{"formula": "Eu2Ti2O7", "sg": "C2/m", "case": "U: 5, valence: 3", "xc": "r2SCAN+U, with Eu³⁺ and U = 5 eV", "band gap with the 4f electrons by r2SCAN+U [eV]": 2.38}
{"formula": "BaNi2Ge2", "sg": "C2/m", "xc": "DFT (PBEsol)", "rise of pressure for each kelvin at fixed volume and 300 K by PBEsol [MPa/K]": 2.30}